Simulation summary

crystal & symmetry & case & experiment & functional & remark & result \\
\hline
monoclinic Zn$_2$B$_6$Sb$_5$ & #12 & nonmagnetic calculation & - & r2SCAN+rVV10 & - & formation energy 0.0 eV per atom \\
rhombohedral Ti$_{12}$Zr$_6$O & #166 & - & - & DFT-r2SCAN & - & net magnetic moment 0.0 μB per atom \\
infinite-layer CuSrO$_2$ & - & - & - & r2SCAN+U & - & volume 13 Å³ per atom \\
(102) tetragonal HfHO surface & #115 & - & - & DFT-r2SCAN & - & surface energy 1.5 J/m² \\
orthorhombic ErFe3N4 & Amm2 & - & - & DFT-r2SCAN & - & volume 12 Å³ per atom \\
Sc2VTe5 & C2 & - & - & r2SCAN+rVV10 & - & largest atomic moment 2.39 μB; magnetisation 0.00 T; lead of parallel spins over the best other order -10 meV per magnetic atom \\
(121) post-aragonite CaCO$_3$ surface & - & - & CaCO3 (R-3c): surface energy 0.23 J/m² (single crystal, 298 K) & DFT-r2SCAN & perhaps lowered by a distortion & surface energy 0.3 J/m² \\
tetragonal AlHfMg & #123 & - & - & DFT-r2SCAN & - & density 6.44 g/cm³; energy above competing phases 203 meV/atom; cohesive energy 4.00 eV/atom; states at Fermi level 0.47 per eV per atom \\
Au2RuO3 & C2/m & - & - & DFT-r2SCAN & - & volume 14 Å³ per atom \\
monoclinic MoTaRhO$_7$ & #4 & - & - & r2SCAN+rVV10 & - & volume 11 Å³ per atom \\
(120) orthorhombic NiS$_2$ surface & #58 & - & - & r2SCAN+rVV10 & - & surface energy 0.9 J/m² \\
tetragonal Ga$_{10}$MnLa$_2$ & #139 & - & - & DFT-r2SCAN & - & density 6.75 g/cm³; cohesive energy 3.50 eV/atom; states at Fermi level 0.281 per eV per atom \\
orthorhombic Mn$_2$SiO$_5$ & #58 & - & - & r2SCAN+U & - & largest atomic moment 3.31 μB; magnetisation 0.00 T; lead of parallel spins over the best other order -29.9 meV per magnetic atom \\
(201) monoclinic Sn$_3$GaSb surface & #12 & - & - & r2SCAN+rVV10 & - & surface energy 0.8 J/m² \\
monoclinic Pd$_3$RuP$_5$ & #9 & - & - & r2SCAN+rVV10 & - & formation energy -0.5 eV per atom \\
hexagonal AuSrSb & #187 & - & - & r2SCAN+rVV10 & - & formation energy -1.0 eV per atom \\